Simulation summary

When the gas-phase ligand exchange Pt(CH2CHCH2)2 + BH3 → PtH(CH2CHCH2) + BH2CH2CHCH2 is calculated with transition-state theory with Eckart tunneling on PBE0-D3(BJ)//ωB97X-D3(BJ) (remark: not checked against measurements), the log10 of the rate constant in cm³ molecule⁻¹ s⁻¹ (100 °C, high-pressure limit) is -18.1, the log10 of the rate constant in cm³ molecule⁻¹ s⁻¹ (200 °C, high-pressure limit) is -15.6, the log10 of the rate constant in cm³ molecule⁻¹ s⁻¹ (300 °C, high-pressure limit) is -14.0 and the log10 of the rate constant in cm³ molecule⁻¹ s⁻¹ (400 °C, high-pressure limit) is -13.2.
We ran transition-state theory with Eckart tunneling on ωB97M-V//ωB97X-D3(BJ) on the gas-phase protolysis Ti(CH3O)Cl3 + CH3OH → Ti(CH3O)2Cl2 + HCl (remark: this method missed its lab check on rates) and found that its log10 of the rate constant in cm³ molecule⁻¹ s⁻¹ (100 °C, high-pressure limit) is -17.1, its log10 of the rate constant in cm³ molecule⁻¹ s⁻¹ (200 °C, high-pressure limit) is -16.5, its log10 of the rate constant in cm³ molecule⁻¹ s⁻¹ (300 °C, high-pressure limit) is -16.0 and its log10 of the rate constant in cm³ molecule⁻¹ s⁻¹ (400 °C, high-pressure limit) is -15.7.
When the gas-phase addition W((CH3)3CN)2(N(CH3)2)2 + SiH2Cl2 → W(SiH2ClNC(CH3)3)((CH3)3CN)(N(CH3)2)2Cl is calculated with transition-state theory with Eckart tunneling on PBE0-D3(BJ)//ωB97X-D3(BJ) (remark: not checked against measurements; may be far slower at low pressure), the log10 of the rate constant in cm³ molecule⁻¹ s⁻¹ (100 °C, high-pressure limit) is -21.2, the log10 of the rate constant in cm³ molecule⁻¹ s⁻¹ (200 °C, high-pressure limit) is -20.3, the log10 of the rate constant in cm³ molecule⁻¹ s⁻¹ (300 °C, high-pressure limit) is -19.6 and the log10 of the rate constant in cm³ molecule⁻¹ s⁻¹ (400 °C, high-pressure limit) is -19.1.
We ran transition-state theory with Eckart tunneling on ωB97M-V//ωB97X-D3(BJ) on the ligand redistribution SiF4(g) + SiCl(CH3)3(g) → SiClF3(g) + SiF(CH3)3(g) (remark: not checked against measurements) and found that its log10 of the rate constant in cm³ molecule⁻¹ s⁻¹ (100 °C, high-pressure limit) is -35.5, its log10 of the rate constant in cm³ molecule⁻¹ s⁻¹ (200 °C, high-pressure limit) is -31.0, its log10 of the rate constant in cm³ molecule⁻¹ s⁻¹ (300 °C, high-pressure limit) is -28.1 and its log10 of the rate constant in cm³ molecule⁻¹ s⁻¹ (400 °C, high-pressure limit) is -26.0.
When the gas-phase protolysis W((CH3)3CN)2(N(CH3)2)2 + HCOOH → W((CH3)3CN)2(N(CH3)2)(HCOO) + HN(CH3)2 is calculated with transition-state theory with Eckart tunneling on PW6B95-D3(BJ)//ωB97X-D3(BJ) (remark: the same calculation in ωB97M-V missed its lab check on rates; a lower saddle may exist; overstated, as the saddle lies below the reactants), the log10 of the rate constant in cm³ molecule⁻¹ s⁻¹ (100 °C, high-pressure limit) is -12.1, the log10 of the rate constant in cm³ molecule⁻¹ s⁻¹ (200 °C, high-pressure limit) is -12.9, the log10 of the rate constant in cm³ molecule⁻¹ s⁻¹ (300 °C, high-pressure limit) is -13.4 and the log10 of the rate constant in cm³ molecule⁻¹ s⁻¹ (400 °C, high-pressure limit) is -13.7.
We ran transition-state theory with Eckart tunneling on ωB97M-V//ωB97X-D3(BJ) on the gas-phase silylation Co(tmeda)Cl2 + SiH2Cl2 → Co(SiHCl2)(tmeda)Cl + HCl (tmeda: tetramethylethylenediamine) (remark: not checked against measurements) and found that its log10 of the rate constant in cm³ molecule⁻¹ s⁻¹ (100 °C, high-pressure limit) is -36.2, its log10 of the rate constant in cm³ molecule⁻¹ s⁻¹ (200 °C, high-pressure limit) is -31.8, its log10 of the rate constant in cm³ molecule⁻¹ s⁻¹ (300 °C, high-pressure limit) is -29.0 and its log10 of the rate constant in cm³ molecule⁻¹ s⁻¹ (400 °C, high-pressure limit) is -26.9.
When the homogeneous gas-phase silylation step MoOF4 + Si2Cl6 → MoO(SiCl3)F3 + SiCl3F is calculated with transition-state theory with Eckart tunneling on PBE0-D3(BJ)//ωB97X-D3(BJ) (remark: not checked against measurements), the log10 of the rate constant in cm³ molecule⁻¹ s⁻¹ (100 °C, high-pressure limit) is -36.8, the log10 of the rate constant in cm³ molecule⁻¹ s⁻¹ (200 °C, high-pressure limit) is -32.3, the log10 of the rate constant in cm³ molecule⁻¹ s⁻¹ (300 °C, high-pressure limit) is -29.3 and the log10 of the rate constant in cm³ molecule⁻¹ s⁻¹ (400 °C, high-pressure limit) is -27.1.
When the ligand redistribution SiH(CH3)3(g) + GeH4(g) → SiH2(CH3)2(g) + GeH3CH3(g) is calculated with transition-state theory with Eckart tunneling on ωB97M-V//ωB97X-D3(BJ) (remark: not checked against measurements), the log10 of the rate constant in cm³ molecule⁻¹ s⁻¹ (100 °C, high-pressure limit) is -59.4, the log10 of the rate constant in cm³ molecule⁻¹ s⁻¹ (200 °C, high-pressure limit) is -49.7, the log10 of the rate constant in cm³ molecule⁻¹ s⁻¹ (300 °C, high-pressure limit) is -43.4 and the log10 of the rate constant in cm³ molecule⁻¹ s⁻¹ (400 °C, high-pressure limit) is -38.9.
When the gas-phase ligand exchange Ga(C2H5)3 + SiCl(CH3)3 → Ga(C2H5)2Cl + Si(CH2CH3)(CH3)3 is calculated with transition-state theory with Eckart tunneling on r2SCAN-D4//ωB97X-D3(BJ) (remark: not checked against measurements), the log10 of the rate constant in cm³ molecule⁻¹ s⁻¹ (100 °C, high-pressure limit) is -31.5, the log10 of the rate constant in cm³ molecule⁻¹ s⁻¹ (200 °C, high-pressure limit) is -28.3, the log10 of the rate constant in cm³ molecule⁻¹ s⁻¹ (300 °C, high-pressure limit) is -26.2 and the log10 of the rate constant in cm³ molecule⁻¹ s⁻¹ (400 °C, high-pressure limit) is -24.6.
We ran transition-state theory with Eckart tunneling on PBE0-D3(BJ)//ωB97X-D3(BJ) on SiHF3 + H2 → SiH2F2 + HF (gas-phase protonolysis) (remark: the same calculation in ωB97M-V missed its lab check on rates) and found that its log10 of the rate constant in cm³ molecule⁻¹ s⁻¹ (100 °C, high-pressure limit) is -45.2, its log10 of the rate constant in cm³ molecule⁻¹ s⁻¹ (200 °C, high-pressure limit) is -38.1, its log10 of the rate constant in cm³ molecule⁻¹ s⁻¹ (300 °C, high-pressure limit) is -33.4 and its log10 of the rate constant in cm³ molecule⁻¹ s⁻¹ (400 °C, high-pressure limit) is -30.1.
When the gas-phase silylation Rh(MeCp)(chd) + SiH4 → Rh(SiH3)(chd) + MeCpH (MeCpH: 1-methylcyclopentadiene, chd: 1,3-cyclohexadiene) is calculated with transition-state theory with Eckart tunneling on r2SCAN-D4//ωB97X-D3(BJ) (remark: not checked against measurements; part of the path wasn't followed, so the barrier may be higher; a far lower saddle may exist; another path may be far faster), the log10 of the rate constant in cm³ molecule⁻¹ s⁻¹ (100 °C, high-pressure limit) is -33.5, the log10 of the rate constant in cm³ molecule⁻¹ s⁻¹ (200 °C, high-pressure limit) is -27.7, the log10 of the rate constant in cm³ molecule⁻¹ s⁻¹ (300 °C, high-pressure limit) is -23.9 and the log10 of the rate constant in cm³ molecule⁻¹ s⁻¹ (400 °C, high-pressure limit) is -21.4.
When gas-phase H2O activation by RhCl3 through oxidative addition to yield RhH(OH)Cl3 is calculated with transition-state theory with Eckart tunneling on r2SCAN-D4//ωB97X-D3(BJ) (remark: the same calculation in ωB97M-V missed its lab check on rates; a ground state's spin is unsure; needs a change of spin, so may be far slower; may be far slower at low pressure; a path in another spin may be far faster), the log10 of the rate constant in cm³ molecule⁻¹ s⁻¹ (100 °C, triplet path, high-pressure limit) is -20.4, the log10 of the rate constant in cm³ molecule⁻¹ s⁻¹ (200 °C, triplet path, high-pressure limit) is -18.8, the log10 of the rate constant in cm³ molecule⁻¹ s⁻¹ (300 °C, triplet path, high-pressure limit) is -17.7 and the log10 of the rate constant in cm³ molecule⁻¹ s⁻¹ (400 °C, triplet path, high-pressure limit) is -16.8.